Computed values

tungsten, (110)-oriented slab, about 11 Å thick, with silver in place of the outermost tungsten | PBE | vacuum work function: 4.56 eV
Pt3IrSi4 (Cm) | PET-OMat-S (machine-learned potential) | ΔH_f: -0.71 eV atom⁻¹
monoclinic Si2 Ti1 Zr1 (100) surface (P2_1/m), 10.3 Å thick film | PBE (remark: doubtful: it includes the strain energy of another functional's geometry) | surface energy σ: 1.79 J/m²
rhombohedral boron carbide, neutral C vacancy (2-fold site), in the carbon-rich limit, using a cell of 30 atoms | PBEsol | E_form: 0.47 eV